cubic Ca2Sn in Fm-3m / r2SCAN meta-GGA / density 3.066 g/cm³ / mean distance to the nearest neighbour 3.271 Å / lattice constant a 7.553 Å / mean distance from the Sn site to its 8 nearest neighbours 3.271 Å [measured: Ca2Sn (Pnma): density 3.47 g/cm³ (single crystal, 273 K)]
ScO2 in C2/m, +3% uniaxial strain along [100] / HSE06+BSE / binding energy of the lowest direct exciton 0.709 eV / energy of the lowest bright exciton 4.564 eV / refractive index at 589 nm with excitons 2.173